First-principles data

Q: What does HSE06 give for Ga on Al's site next to S on N's site in wurtzite AlN (P63mc) (charge 0, spin 1/2, about Cs symmetry, nucleus: N with 4 Al at 1.86 to 1.90 Å, 3.21 Å from the atom with the most spin)?
A: The isotropic ¹⁴N hyperfine coupling a is 23.2 MHz, the axial ¹⁴N hyperfine coupling b (A∥ = a + 2b) is 1.66 MHz, the quadrupole coupling eQVzz/h of ¹⁴N is -0.20 MHz, the field-gradient asymmetry η is 0.24, the net spin on the atom (in its Voronoi cell) is 0.047 electrons and the net s spin on the atom (in its PAW sphere) is 0.007 electrons.

Task: estimate the r2SCAN on HSE06 geometries result for the O_N–C_N center in hexagonal BN (at the measured lattice, charge +1, spin 1/2, about Cs symmetry, nucleus: N with 3 B at 1.42 to 1.46 Å, 2.52 Å from the atom with the most spin) (remark: in a test radical the isotropic part was over 25% off the all-electron value).
Answer: isotropic ¹⁴N hyperfine coupling a 1.82 MHz and axial ¹⁴N hyperfine coupling b (A∥ = a + 2b) 1.64 MHz

Task: estimate the DD-PBE0 on HSE06 geometries result for N on O's site next to N on O's site in Si2N2O (Cmc21) (charge -1, spin 1/2, about Cs symmetry, nucleus: N with 3 Si at 1.72 to 1.73 Å, 2.76 Å from the atom with the most spin, mean of 2 alike) (remark: this charge is never the stable one).
Answer: isotropic ¹⁴N hyperfine coupling a 1.71 MHz, axial ¹⁴N hyperfine coupling b (A∥ = a + 2b) 1.55 MHz, quadrupole coupling eQVzz/h of ¹⁴N -2.10 MHz and net spin on the atom (in its Voronoi cell) 0.024 electrons

Task: estimate the r2SCAN on HSE06 geometries result for Ir_Si in β-N₄Si₃ (charge -1, spin 1, about Cs symmetry, nucleus: N with 3 Si at 1.71 to 1.75 Å, 4.51 Å from the atom with the most spin, mean of 2 alike) (remark: the ground state is unsure; in a test radical the isotropic part was over 25% off the all-electron value).
Answer: isotropic ¹⁴N hyperfine coupling a 2.47 MHz and axial ¹⁴N hyperfine coupling b (A∥ = a + 2b) 0.38 MHz

Q: What does r2SCAN on HSE06 geometries give for the Hᵢ–As_N center in hexagonal GaN (charge 0, spin 1/2, about Cs symmetry, nucleus: N with 4 Ga at 1.93 to 1.97 Å, 1.97 Å from the atom with the most spin) (remark: this charge is never the stable one; in a test radical the isotropic part was over 25% off the all-electron value)?
A: The isotropic ¹⁴N hyperfine coupling a is 34.7 MHz and the axial ¹⁴N hyperfine coupling b (A∥ = a + 2b) is 2.89 MHz.

Q: What does HSE06 give for the N_C–B_C center in cubic diamond (C) (charge -1, spin 1/2, about Cs symmetry, nucleus: N with 2 C at 1.45 Å and 1 B at 1.52 Å, part of the defect, 2.0 Å from the atom with the most spin)?
A: The isotropic ¹⁴N hyperfine coupling a is 95.6 MHz, the axial ¹⁴N hyperfine coupling b (A∥ = a + 2b) is 12.2 MHz, the quadrupole coupling eQVzz/h of ¹⁴N is -4.17 MHz, the field-gradient asymmetry η is 0.79, the net spin on the atom (in its Voronoi cell) is 0.213 electrons and the net s spin on the atom (in its PAW sphere) is 0.031 electrons.

Task: estimate the r2SCAN on HSE06 geometries result for the Liᵢ–N_O center in monoclinic HfO₂ (charge -1, spin 1/2, on the O site with 4 Hf at a mean 2.20 Å, about C1 symmetry, nucleus: N with 1 Li at 2.04 Å and 4 Hf at 2.13 to 2.23 Å, part of the defect, 3.95 Å from the atom with the most spin) (remark: this charge is never the stable one; in a test radical the isotropic part was over 25% off the all-electron value).
Answer: isotropic ¹⁴N hyperfine coupling a -0.38 MHz and axial ¹⁴N hyperfine coupling b (A∥ = a + 2b) 0.09 MHz